Q: What does DFT-PBEsol give for the (110) facet of L10 NiFe (P4/mmm, tetragonal) (t$_{film}$ = 8.7 Å)?
A: The surface energy is 2.7 J/m².

Q: What does PBE+D3(BJ) give for the (10$\bar{1}$0) facet of ZnO (t$_{film}$ = 5.6 Å) (remark: doubtful: it includes the strain energy of another functional's geometry)?
A: The surface energy is 1.1 J/m².

Task: estimate the DFT (LDA) result for the (100) facet of TiW (Cmmm, orthorhombic) (t$_{film}$ = 6.3 Å).
Answer: surface energy 3.1 J/m²

Q: What does DFT-PBEsol give for the (001) facet of CuTaS$_{3}$ (Pnma, orthorhombic) (t$_{film}$ = 17.5 Å)?
A: The surface energy is 0.2 J/m².

Q: What does EAM (force field) give for the (111) facet of Cu$_{3}$Ni (Pm$\bar{3}$m, cubic) (t$_{film}$ = 4.1 Å)?
A: The surface energy is 1.6 J/m².

Q: What does DFT-PBE give for the (0001) facet of rh-In$_{2}$O$_{3}$ (t$_{film}$ = 7.4 Å)?
A: The surface energy is 1.0 J/m².

Task: estimate the DFT-r2SCAN result for the (110) facet of W$_{2}$GeSi$_{3}$ (P4mm, tetragonal) (t$_{film}$ = 4.6 Å) (remark: doubtful: it includes the strain energy of another functional's geometry).
Answer: surface energy 2.2 J/m²

Task: estimate the LAK result for the (110) facet of TiSiO$_{4}$ (Imm2, orthorhombic) (t$_{film}$ = 4.9 Å) (remark: doubtful: it includes the strain energy of another functional's geometry).
Answer: surface energy 1.4 J/m²